Computed values

formula, symmetry, system, theory, result
TaNbC2, P3m1, on the lattice of TaNbN2, vdW-DF-C09, density of states within about 0.2 eV of the Fermi level 0.666 states/eV per atom; mean Fermi velocity 3.849 10⁵ m/s
NiFeMo₄B₄, "C2/m, No. 12", -, r2SCAN, density of states within about 0.2 eV of the Fermi level 0.429 states/eV per atom
CdSiSb₂, "P4/mmm, No. 123", lattice fixed to that of ZnSiSb₂, PBE, density of states within about 0.2 eV of the Fermi level 0.490 states/eV per atom
NiFe₄, "Fmmm, No. 69", "biaxially strained by +2% in the (001) plane, cell otherwise fixed", PBEsol, "density of states within about 0.2 eV of the Fermi level 1.089 states/eV per atom; spin polarisation near the Fermi level -0.36 %; largest spin moment on one atom 2.451 μB; energy relative to the unstrained cell 10.78 meV/atom; mean in-plane stress, positive in tension 7.710 GPa"
Sn₂Cu₃Ag₃, "R3̄m, No. 166", -, r2SCAN, density of states within about 0.2 eV of the Fermi level 0.229 states/eV per atom
WNbSe₄, -, "two-dimensional structure, +1.5% in-plane biaxial strain", GFN1-xTB (tight binding), "density of states within about 0.2 eV of the Fermi level 0.714 states/eV per atom; energy relative to the unstrained cell 3.831 meV/atom; mean in-plane stress, positive in tension 1.214 N/m"
copper, -, under an applied pressure of 10 GPa, PBE, density of states within about 0.2 eV of the Fermi level 0.288 states/eV per atom; mean Fermi velocity 11.07 10⁵ m/s
SnCuPd₂, "P3m1, No. 156", -, PBEsol, density of states within about 0.2 eV of the Fermi level 0.479 states/eV per atom; mean Fermi velocity 5.379 10⁵ m/s
PbSi₃C₂Ge₂, "Cmm2, No. 35", -, rev-vdW-DF2, density of states within about 0.2 eV of the Fermi level 0.268 states/eV per atom
ZnAl, Cm, "+1% biaxial strain in the (001) plane, other dimensions held", PBEsol, density of states within about 0.2 eV of the Fermi level 0.317 states/eV per atom
MoTiS₂Se₂, "P6̄m2, No. 187", -, PBE, density of states within about 0.2 eV of the Fermi level 0.385 states/eV per atom
ZrMo3N4, P-3m1, at 12 GPa, revTPSS, density of states within about 0.2 eV of the Fermi level 0.364 states/eV per atom
Co₄WTa, "F4̄3m, No. 216", without spin polarization, PBE, density of states within about 0.2 eV of the Fermi level 1.718 states/eV per atom; energy relative to the ferromagnetic start 2.85 meV per Co atom
SiC, Cm, -, PBE, density of states within about 0.2 eV of the Fermi level 0.165 states/eV per atom
ZrGeSi, "F222, No. 22", -, PBE, density of states within about 0.2 eV of the Fermi level 0.334 states/eV per atom
zinc-blende iron mononitride, -, -, PBE, "density of states within about 0.2 eV of the Fermi level 0.661 states/eV per atom; mean Fermi velocity 3.657 10⁵ m/s; Drude plasma energy (mean over directions) 5.389 eV; resistivity times mean free path, ρλ (mean over directions) 7.193 10⁻¹⁶ Ω m²"